Calculated properties

| crystal | symmetry | case | functional | remark | result |
|---|---|---|---|---|---|
| K2LiInAs2 | Cmce | (010) surface, 7.8 Å film | HSE06 hybrid DFT | - | mean nearest-neighbour (NN) spacing 2.951 Å; film thickness measured between the outermost atomic centers 5.499 Å; minimum nearest-neighbour distance 2.710 Å |
| V | Im-3m, No. 229 | substitutional Bi atom, 1 in 32 | DFT (PBEsol) | - | ΔE<sub>sub</sub> 0.59 eV |
| SrMgAg | - | (100) thin film, about 9 Å thick (on the ordered crystal's own axes) | SCAN+rVV10 | - | work function 3.08 eV |
| ScSeS | P-1 | - | r2SCAN meta-GGA | - | ΔH<sub>f</sub> -1.73 eV/atom |
| MnPd<sub>3</sub>Au<sub>2</sub>Ni<sub>6</sub> | Pmm2, No. 25 | - | r2SCAN meta-GGA | - | net magnetic moment μ 0.75 Bohr magnetons per atom |
| MgC<sub>2</sub> | P4<sub>2</sub>/mnm, No. 136 | Be atom occupying a Mg lattice site, 6.25% Be | DD-r2SCANH | doubtful: the cell's symmetry or starting geometry may have kept it from a lower structure | theoretical maximum gap around the Fermi energy 4.726 eV; theoretical E<sub>LUMO</sub> − E<sub>HOMO</sub> 4.726 eV |
| Sr<sub>2</sub>Ir<sub>4</sub>SnSb<sub>3</sub> | P-4m2, No. 115 | neutral Sr vacancy, 30-atom cell | HSE12s | - | DOS within ~0.4 eV of E<sub>F</sub> 0.421 states/eV per atom |
| Nb<sub>7</sub>Pt | R-3m, No. 166 | neutral Nb vacancy (site 3 of 3), 32-atom cell | r2SCAN meta-GGA | - | average nearest-neighbor outward relaxation at the defect site -0.070 Å; maximum host-atom displacement 0.125 Å |
| In<sub>4</sub>GaBAs<sub>6</sub> | P1, No. 1 | neutral In vacancy (site 3 of 4), 36-atom cell, from the pure elements | DFT (PBEsol) | - | E<sub>form</sub> 2.43 eV |
| LaNiAgSi<sub>2</sub> | P4/nmm, No. 129 | neutral Ni vacancy, 30-atom cell, from the pure elements | PET-OMat-S (machine-learned potential) | - | E<sub>form</sub> 2.18 eV |
| Sn<sub>4</sub>Ge<sub>4</sub>SSe<sub>7</sub> | Pm, No. 6 | neutral Se vacancy (site 4 of 5), 32-atom cell | HSE06 hybrid DFT | - | theoretical maximum gap around the Fermi energy 0.759 eV; theoretical E<sub>LUMO</sub> − E<sub>HOMO</sub> 0.759 eV |
| Fe3Ge | Pm-3m | Sc substituting for Fe, 1 in 24 | r2SCAN+rVV10 | doubtful: it includes the strain energy of another functional's geometry | ΔE<sub>sub</sub> -0.25 eV |